Task: estimate the r²SCAN result for ThAu2Al2 in I4/mmm.
Answer: density 11.08 g/cm³, energy above competing phases 26 meV/atom, cohesive energy 4.74 eV/atom and states at Fermi level 0.39 per eV per atom

Q: What does GGA-PBEsol give for BaCo2In6Ga3 in P6/mmm?
A: The net magnetic moment is 0.0 μB/atom.

Q: What does r²SCAN give for monoclinic Pb2BrF3 in No. 12?
A: The net magnetic moment is 0.0 μB/atom.

Task: estimate the AMSET (r²SCAN's bands fitted to HSE06's, with spin-orbit coupling) result for hexagonal KNbS2 in No. 194 (temperature: 300, bands: hse06, carriers: holes, doping: 19).
Answer: mobility of holes at 300 K by AMSET 177 cm²/(V s), mobility of holes at 300 K by AMSET along the second-best axis 155 cm²/(V s), share of polar phonons in the pure crystal's scattering of holes at 300 K 97 %, rate at which polar phonons scatter holes in the pure crystal at 300 K 17.9 per ps, mobility with 10¹⁹ holes per cm³ at 300 K by AMSET 128 cm²/(V s) and conductivity with 10¹⁹ holes per cm³ at 300 K by AMSET 205 S/cm